BaPdGe2 [Pmmn] | r²SCAN | formation energy -0.67 eV/atom
Sc3Ni2RhSn3 [P-62m, no. 189] | r²SCAN | formation energy -0.73 eV/atom
Ba2ThHfO6 [I4/m] | r²SCAN | formation energy -3.61 eV/atom
Li2B6O9F2 [Cc, no. 9] | r²SCAN | formation energy -2.68 eV/atom
YPd4Sn6 [I-42m, no. 121] | r²SCAN | formation energy -0.45 eV/atom
NaCuInCl6 [C2, no. 5] | r2SCAN+rVV10 | formation energy -1.38 eV/atom
erythrosiderite (K2FeCl5·H2O) | r2SCAN+U | formation energy -1.54 eV/atom
ordered PbI0.75Br1.25 [P3m1, no. 156] | r2SCAN+rVV10 | formation energy -0.91 eV/atom